We ran ωB97X-D3(BJ) on gaseous TaCl2(NMe2) (name: dichloro(dimethylamido)tantalum) (remark: a ground state's spin is unsure) and found that its tantalum–chlorine distance (centre to ligand) is 2.281 Å, its Ta-N internuclear distance is 1.921 Å, its angle Cl-Ta-Cl is 125 deg and its angle between the Ta–Cl and Ta–N bonds is 117 deg.

When gaseous TaCl4(NHMe)⁺ (doublet, cation of: tetrachloro(methylamido)tantalum) is calculated with ωB97X-D3(BJ), the tantalum–chlorine distance (centre to ligand) is 2.241 Å, the Ta-N internuclear distance is 2.272 Å, the smallest Cl–Ta–Cl bond angle is 97 deg, the maximum bond angle θ(Cl-Ta-Cl) is 119 deg, the smallest ∠(Cl–Ta–N) is 82 deg and the largest Cl–Ta–N bond angle is 180 deg.